DFT results

Calculations on an isolated pair of neutral Cl atoms (lowest electronic state found, spin-unrestricted) with scalar-relativistic r²SCAN yield an expectation value of the S² operator with the atoms 1 Å apart of 0.00, an expectation value of the S² operator with the atoms 1.1 Å apart of 0.00, an expectation value of the S² operator with the atoms 1.2 Å apart of 0.00, an expectation value of the S² operator with the atoms 1.3 Å apart of 0.00, an expectation value of the S² operator with the atoms 1.4 Å apart of 0.00 and an expectation value of the S² operator with the atoms 1.5 Å apart of 0.00.
With scalar-relativistic r²SCAN, we obtain for an isolated neutral V–Tc atom pair (lowest electronic state found, spin-unrestricted) an expectation value of the S² operator with the atoms 0.25 Å apart of 0.00, an expectation value of the S² operator with the atoms 0.3 Å apart of 2.04, an expectation value of the S² operator with the atoms 0.35 Å apart of 2.01, an expectation value of the S² operator with the atoms 0.4 Å apart of 2.01, an expectation value of the S² operator with the atoms 0.45 Å apart of 1.01 and an expectation value of the S² operator with the atoms 0.5 Å apart of 1.01.
Calculations on an isolated neutral He–Be atom pair (lowest electronic state found, spin-unrestricted) with scalar-relativistic r²SCAN yield an expectation value of the S² operator with the atoms 2 Å apart of 0.00, an expectation value of the S² operator with the atoms 2.2 Å apart of 0.00, an expectation value of the S² operator with the atoms 2.4 Å apart of 0.00, an expectation value of the S² operator with the atoms 2.6 Å apart of 0.00, an expectation value of the S² operator with the atoms 2.8 Å apart of 0.00 and an expectation value of the S² operator with the atoms 3 Å apart of 0.00.
With scalar-relativistic r²SCAN, we obtain for an isolated neutral Ti–Ru atom pair (lowest electronic state found, spin-unrestricted) an expectation value of the S² operator with the atoms 0.6 Å apart of 2.01, an expectation value of the S² operator with the atoms 0.7 Å apart of 0.00, an expectation value of the S² operator with the atoms 0.8 Å apart of 0.00, an expectation value of the S² operator with the atoms 0.9 Å apart of 0.00, an expectation value of the S² operator with the atoms 1 Å apart of 0.00 and an expectation value of the S² operator with the atoms 1.1 Å apart of 0.00.
With scalar-relativistic r²SCAN, we obtain for an isolated pair of neutral Xe and Cs atoms (lowest electronic state found, spin-unrestricted) an expectation value of the S² operator with the atoms 0.8 Å apart of 8.77, an expectation value of the S² operator with the atoms 0.9 Å apart of 2.02, an expectation value of the S² operator with the atoms 1 Å apart of 3.75, an expectation value of the S² operator with the atoms 1.1 Å apart of 3.75, an expectation value of the S² operator with the atoms 1.2 Å apart of 0.75 and an expectation value of the S² operator with the atoms 1.3 Å apart of 3.76.
With scalar-relativistic r²SCAN, we obtain for an isolated pair of neutral Mg and As atoms (lowest electronic state found, spin-unrestricted) an expectation value of the S² operator with the atoms 0.5 Å apart of 0.76, an expectation value of the S² operator with the atoms 0.6 Å apart of 0.76, an expectation value of the S² operator with the atoms 0.7 Å apart of 0.76, an expectation value of the S² operator with the atoms 0.8 Å apart of 0.76, an expectation value of the S² operator with the atoms 0.9 Å apart of 0.76 and an expectation value of the S² operator with the atoms 1 Å apart of 0.76.
With scalar-relativistic r²SCAN, we obtain for an isolated neutral C–Bi atom pair (lowest electronic state found, spin-unrestricted) an expectation value of the S² operator with the atoms 0.2 Å apart of 0.76, an expectation value of the S² operator with the atoms 0.25 Å apart of 0.76, an expectation value of the S² operator with the atoms 0.3 Å apart of 0.75, an expectation value of the S² operator with the atoms 0.35 Å apart of 0.75, an expectation value of the S² operator with the atoms 0.4 Å apart of 0.75 and an expectation value of the S² operator with the atoms 0.45 Å apart of 0.75.
Calculations on an isolated neutral K–Hg atom pair (lowest electronic state found, spin-unrestricted) with scalar-relativistic r²SCAN yield an expectation value of the S² operator with the atoms 0.7 Å apart of 0.76, an expectation value of the S² operator with the atoms 0.8 Å apart of 0.76, an expectation value of the S² operator with the atoms 0.9 Å apart of 0.76, an expectation value of the S² operator with the atoms 1 Å apart of 0.76, an expectation value of the S² operator with the atoms 1.1 Å apart of 0.76 and an expectation value of the S² operator with the atoms 1.2 Å apart of 0.76.